Within DFT (PBEsol), ordered Hf$_{0.4}$Zr$_{0.6}$O$_{2}$ (space group I4/mmm, #139) is found to have a ΔE$_{f}$ of -3.56 eV/atom.
S$_{3}$TaTeZr (space group P3m1, #156) was studied in SCAN, where its DOS within ~0.2 eV of E$_{F}$ equals 0.768 states/eV per atom.
Within PBE0@PBE, ordered Ge$_{0.75}$Si$_{0.25}$O$_{2}$ (space group Cmmm, #65) is found to have a computed VBM–CBM gap of 4.47 eV.
Within PBEsol+D3, KClF2 (space group R-3m) is found to have a ΔE$_{f}$ of -1.80 eV/atom.